{"formula": "tetragonal ZrCuPb2", "sg": "P4/nmm", "xc": "PET-OMat-S (machine-learned potential)", "lowest ω_opt(Γ) (< 0 if imaginary) [1/cm]": 22.50}
{"formula": "tetragonal CuCo2Pd", "sg": "P4mm", "xc": "SevenNet-0 (machine-learned potential)", "lowest ω_opt(Γ) (< 0 if imaginary) [1/cm]": 107.6}
{"formula": "In6P2AsSb3", "sg": "Pmm2", "xc": "r²SCAN", "lowest ω_opt(Γ) (< 0 if imaginary) [1/cm]": 33.54}
{"formula": "trigonal HfAsI", "sg": "P3m1", "case": "under biaxial strain of +2% in the (0001) plane, other dimensions fixed", "xc": "PBE+D3(BJ)", "lowest ω_opt(Γ) (< 0 if imaginary) [1/cm]": 74.63, "mean electronic dielectric constant ε∞": 11.44}
{"formula": "WCrO6", "case": "atomically thin sheet, constrained to the WMoO6 lattice", "xc": "SevenNet-0 (machine-learned potential)", "lowest ω_opt(Γ) (< 0 if imaginary) [1/cm]": -227.2}
{"formula": "In3Pb", "sg": "Cmmm", "case": "on the lattice of In3Ga", "xc": "PBEsol", "lowest ω_opt(Γ) (< 0 if imaginary) [1/cm]": 42.82}
{"formula": "cubic AuScHg2", "sg": "Fm-3m", "xc": "PET-MAD-S 1.6 (machine-learned potential)", "lowest ω_opt(Γ) (< 0 if imaginary) [1/cm]": 79.62}
{"formula": "zinc blende CdTe", "case": "uniaxially strained by +1.2% along [001]", "xc": "PBE+D3(BJ)", "lowest ω_opt(Γ) (< 0 if imaginary) [1/cm]": 140.1}
{"formula": "tetragonal La2FeAl8", "sg": "P4/mmm", "xc": "MACE-MPA-0 (machine-learned potential)", "lowest ω_opt(Γ) (< 0 if imaginary) [1/cm]": 89.46}
{"formula": "Bi2AlFeO6", "sg": "Amm2", "xc": "MACE-MPA-0 (machine-learned potential)", "lowest ω_opt(Γ) (< 0 if imaginary) [1/cm]": 61.66}
{"formula": "tetragonal NaLaTi2O6", "sg": "P4/mmm", "xc": "SevenNet-0 (machine-learned potential)", "lowest ω_opt(Γ) (< 0 if imaginary) [1/cm]": -72.75}
{"formula": "tetragonal ordered AlP0.5As0.5", "sg": "P-4m2", "xc": "revPBE", "lowest ω_opt(Γ) (< 0 if imaginary) [1/cm]": 122.7}
{"formula": "tetragonal ordered InP0.5As0.5", "sg": "P-4m2", "xc": "PBEsol+D3(BJ)-ATM", "lowest ω_opt(Γ) (< 0 if imaginary) [1/cm]": 52.34}
{"formula": "LaCuAl3", "sg": "I4mm", "xc": "PBE", "lowest ω_opt(Γ) (< 0 if imaginary) [1/cm]": 104.6}
{"formula": "rhombohedral Be3CdS2Te2", "sg": "R3m", "xc": "MACE-MPA-0 (machine-learned potential)", "lowest ω_opt(Γ) (< 0 if imaginary) [1/cm]": 44.60}
{"formula": "ZnSnN2", "sg": "R3m", "xc": "PET-MAD-S 1.6 (machine-learned potential)", "lowest ω_opt(Γ) (< 0 if imaginary) [1/cm]": 97.10}
{"formula": "hexagonal MoSn2", "sg": "P6_222", "case": "-0.8% equibiaxial strain in (0001)", "xc": "PBEsol", "lowest ω_opt(Γ) (< 0 if imaginary) [1/cm]": 86.32}
{"formula": "tetragonal NaAlSi", "sg": "P4/nmm", "case": "+0.75% equibiaxial strain in (001)", "xc": "PET-OMat-S (machine-learned potential)", "lowest ω_opt(Γ) (< 0 if imaginary) [1/cm]": 108.4}
{"formula": "tetragonal PdAs2", "sg": "I4/mmm", "case": "under biaxial strain of +2.4% in the (001) plane, other dimensions fixed", "xc": "vdW-DF-cx", "lowest ω_opt(Γ) (< 0 if imaginary) [1/cm]": -46.47}
{"formula": "orthorhombic HfZr2SiO8", "sg": "Pmm2", "xc": "SevenNet-0+D3(BJ) (machine-learned potential)", "lowest ω_opt(Γ) (< 0 if imaginary) [1/cm]": -264.5}
{"formula": "KNa2SbI6", "sg": "P4/m", "xc": "PBE", "lowest ω_opt(Γ) (< 0 if imaginary) [1/cm]": -68.23}
{"formula": "TaMn2", "sg": "P63/mmc", "xc": "CHGNet 0.3.0 (machine-learned potential)", "lowest ω_opt(Γ) (< 0 if imaginary) [1/cm]": 23.02}
{"formula": "ScAlP2", "sg": "P3m1", "xc": "PBE", "lowest ω_opt(Γ) (< 0 if imaginary) [1/cm]": 74.68, "mean electronic dielectric constant ε∞": 8.788, "directionally averaged long-wavelength refractive index": 2.965}
{"formula": "hexagonal K5AgTe3", "sg": "P-62m", "case": "constrained to the K5AgSe3 lattice", "xc": "PBEsol", "lowest ω_opt(Γ) (< 0 if imaginary) [1/cm]": -66.47, "mean electronic dielectric constant ε∞": 4.744, "directionally averaged long-wavelength refractive index": 2.178}